Within r2SCAN+rVV10, Sn2WMoSe8 (P3m1) (+6.75% shear strain between [0001] and [1-100]) is found to have a N(E) within ~0.4 eV of E_F of 0.229 states/eV per atom.